Calculations on a surface O atom (bonded to Si, and to Zr of the adsorbate; 0.2 Å below the adsorbate-free surface's top heavy atom) beside the adsorbed product of the step O-Zr(C5H5)(NMe2)2* + O3 → O-Zr(C5H5)(NMe2)(NMeCH2-OOOH)* (earlier: ZrCp(NMe2)3 binds at O-H and loses NMe2 as HNMe2) on α-cristobalite SiO2(101) with 4.9 single silanols per nm² (coverage 0.61 per nm²) with HSE06 ΔSCF on r²SCAN+rVV10 geometries (remark: its lab check passed, but had no case like this; the product may have lower forms) yield an O 1s BE (vs. E_vac of the adsorbate-free surface, one-point calibration to experiment) of 536.63 eV and an O 1s binding energy shift relative to the substrate peak of -1.32 eV.
With harmonic transition-state theory on RPBE//rev-vdW-DF2, we obtain for the reaction CNH2* → NH2* + C* on Co(0001) a decadic logarithm of the forward rate coefficient in s⁻¹ at 200 °C of -6.8, a decadic logarithm of the forward rate coefficient in s⁻¹ at 300 °C of -3.5, a decadic logarithm of the forward rate coefficient in s⁻¹ at 400 °C of -1.2 and a log10 k_b (s⁻¹ per site, unit coverages) at 300 °C of 2.9.
With HSE06 on r²SCAN geometries, we obtain for an O atom (neighbours Zn at 1.95 Å (which has 4 O), Zn at 2.06 Å (4 O), In at 2.14 Å (4 O), In at 2.24 Å (6 O); 2.94 Å from the defect) at an O vacancy (charge +1; the missing O was bonded to 2 In and 1 Ga; nearest metals Ga at 1.6 Å, In at 2.0 Å, Zn at 3.2 Å, Zn at 3.3 Å and In at 3.3 Å) in amorphous In-Ga-Zn-O (In:Ga:Zn = 5:1:6) (remark: not checked against measurements; a learned potential made the glass; this form is never the stable one in HSE06) an oxygen-17 isotropic hyperfine coupling (HFC) of -22.4 MHz, a smallest-magnitude principal value of the ¹⁷O hyperfine tensor of -11.6 MHz, an intermediate-magnitude principal value of the ¹⁷O hyperfine tensor of -11.8 MHz and a principal ¹⁷O hyperfine coupling constant of largest magnitude of -43.9 MHz.
With r²SCAN molecular dynamics, we obtain for the recoil ejection of SiF from the surface of pristine Si(100) in the p(2×2) buckled-dimer reconstruction after an uptake of 3.4 HF nm⁻² (COM kick to SiF along the outward normal, E_recoil = 8.667 eV, 3 Si-Si bonds to slab, group's Si at depth 1.51 Å from topmost atom, A_cell = 1.18 nm², T = 0 K, one run) a surface-normal KE of SiF at 8.8 fs of 7.69 eV, a surface-normal KE of SiF at 19.3 fs of 5.38 eV, a surface-normal KE of SiF at 29.8 fs of 3.65 eV, a surface-normal KE of SiF at 44.8 fs of 2.62 eV, a surface-normal KE of SiF at 61.3 fs of 2.06 eV and a surface-normal KE of SiF at 79.3 fs of 1.52 eV.
Calculations on Si-alloyed anatase TiO2 with 1 Si on the Ti sublattice per 8 formula units ((001) epilayer, biaxial strain 0%, SG P-42m, parent anatase axes, a ≤ b) with r²SCAN+rVV10 (remark: not checked against measurements) yield a unit cell parameter a of 3.731 angstrom, a b lattice parameter of 3.731 angstrom, a lattice constant c of 9.452 angstrom and a cell volume divided by the number of formula units of 32.90 Å^3.
Calculations on a Ga atom (with a share of the trapped electrons; neighbours O at 1.86, 1.86 and 1.94 Å; nearest metal Ga at 2.46 Å; 3.51 Å from the defect) at an O vacancy holding one H (charge -1; as H on metal; the missing O was bonded to 2 In and 2 Zn; nearest metals In at 2.0 Å, Zn at 2.0 Å, In at 2.5 Å, Zn at 2.8 Å and Ga at 3.6 Å) in amorphous InGaZnO4 with HSE06 on r²SCAN geometries (remark: such values missed their lab check; a learned potential made the glass; it may ionize in a larger cell; metals trap two of the electrons, and in HSE06 such forms are almost never as stable as charge +1; the sign means little, as η is near 1) yield a ⁷¹Ga QCC (C_Q) of -20.6 MHz and an electric field gradient asymmetry parameter of 0.86.
With r²SCAN+rVV10 with PBEsol's Born charges and ε∞, we obtain for rutile TiO2 with 2 Sc for Ti and 2 F for O in 8 formula units (lowest arrangement found, stress-free, space group P1, the ideal rutile cell's axes a ≤ b, single domain at 0 K and fixed strain) (remark: this method missed its lab check; the cell is polar, so this may be a frozen ferroelectric's response; undoped rutile TiO2 comes out much too soft) a secant permittivity along a between ±1 MV/cm of 74.2, a dielectric polarisation induced along a by a 1 MV cm⁻¹ field in the lower-permittivity sense of 6.14 μC/cm², an ESD at 1 MV/cm along a (stiffer bias polarity) of 3.02 J/cm³, a P_ind at 1 MV/cm along the more polarizable of +a and −a of 6.83 μC/cm² and an energy storage density at 1 MV/cm along the a axis, in the softer sense of 3.49 J/cm³.
With GGA-PBEsol, we obtain for wurtzite-type AlN with lithium substituted on 12.5% and silicon on 25% of the cation sites (0 GPa, Al30Si12Li6N48 quasirandom supercell, single configuration, one polar domain) (remark: not checked against measurements) an elastic tensor component C11 of 341 GPa, an elastic tensor component C12 of 117 GPa, an elastic tensor component C13 of 99 GPa, an elastic tensor component C33 of 320 GPa and an elastic tensor component C44 of 104 GPa.
With harmonic transition-state theory on rev-vdW-DF2, we obtain for the reaction Al(N(CH3)2)(C2H5)* → Al(N(CH3)2)* + C2H5* on Al-terminated γ-TiAl(110) (remark: this method missed its lab check on barriers) a decadic logarithm of the forward rate coefficient in s⁻¹ at 200 °C of 4.8, a decadic logarithm of the forward rate coefficient in s⁻¹ at 300 °C of 6.4, a decadic logarithm of the forward rate coefficient in s⁻¹ at 400 °C of 7.5 and a log10 k_b (s⁻¹ per site, unit coverages) at 300 °C of 13.0.
Calculations on amorphous In-Sb-O (In:Sb = 5:1) with r2SCAN meta-GGA (remark: a learned potential made the glass; not checked against measurements) yield a mean electron effective mass, m_e* of 0.202 m_e, an ε_∞ of 4.42 and a density of 6.74 g/cm³.
With transition-state theory on rev-vdW-DF2//r²SCAN+rVV10, we obtain for the reaction MoCl5 → MoCl5* (between the inhibitors) at a full inhibitor layer of 1-octanethiol (bound by OctSH → C8H17S* + ½ H2; 5.9 per nm²), less one molecule per cell, on bare Mo(110) (1.54 nm² cell, gas at 10 Pa) (remark: not checked against measurements; each molecule is taken to wait as the bound ion; from a constrained structure, not a true saddle; its electronic state is in doubt; the adsorbed precursor is ionized, so this holds only at about one per cell; the inhibitors move aside, over an unknown barrier; the reference layer relaxed to a lower form; the top may be a constrained point on the way into the layer; with estimated vibrations) a log10(net TOF / s⁻¹) at 250 °C, without competing reactions of -2.0, a log10(net TOF / s⁻¹) at 400 °C, without competing reactions of -1.8 and a log10(net TOF / s⁻¹) at 550 °C, without competing reactions of -1.6.
With ωB97M-V/C-PCM//B3LYP-D4, we obtain for the aqueous cleavage of the Si-N bond of Si(NH2)-NH at a corner of the cage Si4(NH)6, whose other corners bear H (a cluster model of silicon nitride) by water (pure water, 3 explicit water molecules added, via the associative pathway) (remark: this method missed its lab check) a complexation free energy at 25 °C (reactant complex minus separated reactants) of 20.7 kJ mol⁻¹, a G_rel of the Si–O bond-forming, H-transfer transition state TS1 (25 °C, zero at separated reactants) of 86.9 kJ mol⁻¹, a Gibbs energy of the addition intermediate at 25 °C measured from the isolated reactants of 50.2 kJ mol⁻¹, a ΔG of TS2 vs. separated reactants (Si–N cleavage, 25 °C) of 55.4 kJ mol⁻¹ and a ΔG_PC relative to isolated reactants (T = 25 °C) of -84.9 kJ mol⁻¹.
With HSE06 hybrid DFT, we obtain for Pd on Si's site in beta-Si3N4 (P63/m) (net spin 3 μB at charge -1 and 2 μB at charge -2) (remark: the spin is unsure; such barriers missed their lab check, and real ones can be far lower) a non-radiative electron-capture barrier by Marcus theory, starting from charge state -1 of 2.07 eV and a Marcus-theory energy barrier to hole capture, initial charge -2 of 1.37 eV.
Calculations on gaseous ZrCpH2⁺ (singlet, cation of: (cyclopentadienyl)dihydridozirconium) with ωB97X-D3(BJ) yield a zero-point energy correction of 2.677 eV.
With HSE06 hybrid DFT, we obtain for interstitial H next to interstitial O in HfO2 (Pca21) (in its lowest form at each charge) (remark: not checked against measurements) a minimum eigenvalue of the elastic dipole tensor P(q = +1), electron chemical potential at the VBM (positive for a defect that expands the host) of 4.3 eV, a P_2 (principal elastic dipole components ordered P_1 ≤ P_2 ≤ P_3, positive = expansive), q = +1, E_F = E_VBM of 10.8 eV and a largest principal value of the elastic dipole tensor in charge state +1 with the Fermi level at the VBM (positive for lattice expansion) of 20.2 eV.
With ωB97M-V//r²SCAN+rVV10, we obtain for the reaction AlI* + F* + SiI4(g) → AlI2* + SiFI3(g) at a top Al atom (originally bonded to 5 F) on amorphous AlF3 (1.39 nm² cell) (remark: not checked against measurements; one site of one small amorphous model) an energy change on ligand uptake of 0.05 eV.
Calculations on the reaction [C2H2N3]* + Ru(EtCp)2 → EtCp* + [C2H2N3]Ru(EtCp)* (Ru(EtCp)2 = bis(ethylcyclopentadienyl)ruthenium) at a full inhibitor layer of 1,2,4-triazole (bound by triazole → C2H2N3* + ½ H2; 5.6 per nm²) on bare TiN(100) (1.78 nm² cell, gas at 10 Pa) with transition-state theory on optB88-vdW//r²SCAN+rVV10 (remark: not checked against measurements; from a constrained structure, not a true saddle; the final products' energy is unknown; with estimated vibrations) yield a log10(net TOF / s⁻¹) at 150 °C, without competing reactions of -94.0, a log10(net TOF / s⁻¹) at 250 °C, without competing reactions of -76.2 and a log10(net TOF / s⁻¹) at 350 °C, without competing reactions of -64.0.
Calculations on an O atom (bonded to 1 Ti at 1.94 Å and 2 Hf at 2.02 to 2.29 Å; 5.2 Å from the defect's centre; 2.0 Å into the monoclinic HfO2(010) from the electrode's outer plane) at an O vacancy (4.3 Å into the monoclinic HfO2(010) from the electrode's outer plane) in a stack of O-enriched TiN(001)/monoclinic HfO2(010)/TiN(001) heterostructure (O excess of 3.7 nm⁻²) with r²SCAN ΔSCF (remark: atoms' shifts narrowly missed their lab check; one small model of the interface; includes a wider rearrangement of the stack; the oxide's binding energies are probably too high) yield an O 1s BE (vs. E_F, calibrated to one measured line) of 530.30 eV.
With detailed balance with unit sticking on rev-vdW-DF2, we obtain for O2 adsorbed on Ni/Si-terminated NiSi(111) (remark: this method missed its lab check on binding energies) a log10(k_des/s⁻¹) at 200 °C of -16.6, a log10(k_des/s⁻¹) at 300 °C of -10.8 and a log10(k_des/s⁻¹) at 400 °C of -6.8.
Calculations on interstitial O next to interstitial O in monoclinic ZrO2 (P21/c) (charge +1, spin 1/2, about C1 symmetry, nucleus: Zr with 8 O at 2.05 to 2.83 Å, 2.83 Å from the atom with the most spin) with r²SCAN on HSE06 geometries yield a quadrupolar coupling constant of ⁹¹Zr of -35.0 MHz and a local spin population from Voronoi analysis of -0.001 electrons.
With r2SCAN meta-GGA, we obtain for an In atom (neighbours O at 2.10, 2.11, 2.11 and 2.22 Å; H at 1.97 Å; nearest metal In at 3.24 Å; 1.97 Å from the defect) at an O vacancy holding one H (charge -1; as H on metal; the missing O was bonded to 3 In; nearest metals In at 2.1 Å, In at 2.2 Å, In at 2.4 Å, Ga at 2.9 Å and In at 3.5 Å) in amorphous In-Ga-Zn-O (In:Ga:Zn = 10:1:1) (remark: not checked against measurements; a learned potential made the glass; it may ionize in a larger cell; metals trap two of the electrons, and in HSE06 such forms are almost never as stable as charge +1; includes a lasting rearrangement of the glass; without the cell's charged background, about 0.2 eV higher per unit of positive charge; with the core hole its sign may differ) an initial-state ΔBE(In 1s) vs. the In mean in the defect-free film of 0.31 eV and an In 1s binding energy shift without final-state effects, relative to the same atom in the absence of the defect of 0.10 eV.
Calculations on SiH4 adsorbed on bare Ti(0001) (coverage 0.84 per nm², reacted: split into SiH (on Ti) and 3 × H (on Ti), 3 Si-H bonds opened) with r²SCAN+rVV10 (remark: the slab's magnetism is unchecked; the slab's magnetism is probably much exaggerated) yield a shortest bond from adsorbate Si to surface Ti of 2.53 angstrom and a shortest bond from adsorbate H to surface Ti of 1.96 angstrom.
With B2GP-PLYP-D3(BJ)//ωB97X-D3(BJ), we obtain for the gas-phase dissociation Rh(OH)3 → Rh(OH)2 + OH (remark: not checked against measurements) a BDE at 0 K of 2.87 eV.
Calculations on CHCC(C)CHCHC* + O* → CCHCHC(C)CC* + OH* on Ir(211) with RPBE//rev-vdW-DF2 (remark: not checked against measurements) yield a reaction energy with each species adsorbed separately of 0.38 eV.
Calculations on the gas-phase reaction NiCl2(NH3) → NiCl2 + NH3 with a collision-limit estimate on ωB97M-V//PBE0-D3(BJ) (remark: not checked against measurements) yield a log₁₀ of the upper-bound high-pressure-limit rate coefficient in s⁻¹ at 200 °C of 3.5, a log₁₀ of the upper-bound high-pressure-limit rate coefficient in s⁻¹ at 300 °C of 5.7 and a log₁₀ of the upper-bound high-pressure-limit rate coefficient in s⁻¹ at 400 °C of 7.3.
Calculations on the RhF3 adsorbate on Rh(111) with r²SCAN+rVV10//rev-vdW-DF2 (remark: the same calculation in rev-vdW-DF2 missed its lab check on binding energies; some starts fell apart, so it may be short-lived; the slab's lower magnetic state isn't used) yield a harmonic ΔG_ads at 200 °C, 10 Pa of -2.63 eV, a harmonic ΔG_ads at 300 °C, 10 Pa of -2.35 eV and a harmonic ΔG_ads at 400 °C, 10 Pa of -2.08 eV.
Calculations on an O atom (bonded to 3 Ga; 3.14 Å from the defect) at an O vacancy (charge 0; the missing O was bonded to 3 Ga; nearest metals Ga at 1.3 Å, Ga at 1.8 Å, Ga at 1.9 Å, Ga at 3.2 Å and Ga at 3.4 Å) in amorphous Ga2O3 with LAK on r²SCAN geometries (remark: such values missed their lab check; a learned potential made the glass; includes a lasting rearrangement of the glass) yield a NQCC C_Q for ¹⁷O of 5.07 MHz.
With r²SCAN+rVV10//rev-vdW-DF2, we obtain for the CCOH adsorbate on Ru(10-11) (remark: the same calculation in rev-vdW-DF2 missed its lab check) a formation energy relative to CH4(g), H2O(g) and H2(g) of 2.26 eV.
Calculations on the HfCl2(NH2) + Cl channel of gas-phase HfCl3(NH2) dissociation with PBE0-D3(BJ)//ωB97X-D3(BJ) (remark: not checked against measurements) yield a BDE at 0 K of 5.22 eV.
With r²SCAN+rVV10, we obtain for manganese-doped tetragonal Hf0.5Zr0.5O2 (space group P42/nmc) with Mn on 3.12% of its cation sites and compensating vacancies on 1.56% of its O sites (cell and ions relaxed to zero stress, single Zr16Hf15MnO63 SQS cell) a mean Bader net atomic charge on manganese of 1.52 e, a mean Bader net atomic charge on hafnium of 2.73 e, a mean Bader net atomic charge on zirconium of 2.70 e and a mean Bader net atomic charge on oxygen of -1.36 e.
With r2SCAN meta-GGA, we obtain for the disordered fcc Ir0.667Ru0.333 alloy an average Bader atomic charge of Ir of -0.13 e and an average Bader atomic charge of Ru of 0.27 e.
Calculations on the Σ7 (321)[-111] symmetric tilt grain boundary in diamond-cubic Ge with r2SCAN meta-GGA (remark: from thin grains and few k-points, so it can be tenths of an eV off) yield an energy of the highest occupied state relative to the bulk valence-band top of -0.07 eV and an E_LUL − E_CBM,bulk of -0.04 eV.